DFT results

[HISS] ordered Hf₀.₇₅Zr₀.₂₅C (space group P4/mmm, no. 123), (110)-oriented surface, 6.9 Å film: work function = 3.86 eV
[rev-vdW-DF2] SrZn2Sn2 (space group P21/m), (100) surface, 9.4 Å film (remark: doubtful: it includes the strain energy of another functional's geometry): surface energy = 0.61 J/m2
[DD-RSH-CAM] YNaPO₄F (space group C2/m, no. 12), calcium replacing yttrium, 1 in 4: calculated widest gap near the Fermi level = 6.841 eV, calculated gap between filled and empty levels = 2.491 eV, net spin moment of the cell = 1 μB, largest spin moment on one atom = 0.425 μB
[PBEsol+DMFT] AuCu₂Ni₈ (space group C2/m, no. 12): largest lasting moment of a d shell in the paramagnet = 0.324 μB, largest instantaneous moment of a d shell = 1.031 μB, mass enhancement of the quasiparticles = 2.297